compound, case, method, remark, total ionization cross section at an incident electron energy of 10 eV [Å²], total ionization cross section at an incident electron energy of 12 eV [Å²], total ionization cross section at an incident electron energy of 15 eV [Å²], total ionization cross section at an incident electron energy of 20 eV [Å²], total ionization cross section at an incident electron energy of 30 eV [Å²], total ionization cross section at an incident electron energy of 50 eV [Å²]
gaseous ScH(vinyl)2, name: hydridodivinylscandium, binary-encounter-Bethe (BEB) theory on Hartree-Fock orbitals with an ωB97M-V threshold, not checked against measurements; Hartree-Fock's electronic state may differ from DFT's, 0.134, 1.15, 3.08, 6.10, 10.2, 13.3
gaseous IrH2Cl2, name: dichlorodihydridoiridium, binary-encounter-Bethe (BEB) theory on Hartree-Fock orbitals with an ωB97M-V threshold, not checked against measurements; Hartree-Fock's electronic state may differ from DFT's, 0.0220, 0.212, 1.35, 4.21, 8.13, 11.3
gaseous AsH2(NHMe), name: (methylamino)arsine, binary-encounter-Bethe (BEB) theory on Hartree-Fock orbitals with an ωB97M-V threshold, not checked against measurements, 0.197, 0.837, 1.97, 4.18, 7.25, 9.57
gaseous MoO2F, name: fluorodioxomolybdenum, binary-encounter-Bethe (BEB) theory on Hartree-Fock orbitals with an ωB97M-V threshold, not checked against measurements; Hartree-Fock's electronic state may differ from DFT's, 0.00321, 0.107, 0.376, 1.46, 3.67, 5.86
gaseous MnBr(CO)3, name: bromotricarbonylmanganese, binary-encounter-Bethe (BEB) theory on Hartree-Fock orbitals with an ωB97M-V threshold, not checked against measurements; its ionization threshold is unsure; Hartree-Fock's electronic state may differ from DFT's, 0.0866, 0.621, 1.82, 3.90, 8.09, 12.2
gaseous HfCl3, name: hafnium trichloride, binary-encounter-Bethe (BEB) theory on Hartree-Fock orbitals with an ωB97M-V threshold, not checked against measurements; Hartree-Fock's electronic state may differ from DFT's, 0.248, 0.483, 1.72, 5.14, 9.28, 12.4
gaseous [AlMe2Cl]2, name: chlorodimethylaluminium dimer, binary-encounter-Bethe (BEB) theory on Hartree-Fock orbitals with an ωB97M-V threshold, not checked against measurements, 0.0284, 0.450, 2.26, 8.05, 15.8, 21.9
gaseous Si(NMe2)(OMe)3, name: (dimethylamino)trimethoxysilane, binary-encounter-Bethe (BEB) theory on Hartree-Fock orbitals with an ωB97M-V threshold, not checked against measurements, 0.261, 0.589, 1.99, 6.15, 13.5, 20.3